BEEF-vdW gives BaNa₂HfSe₃S (Cm) an E_form of -1.50 eV/atom.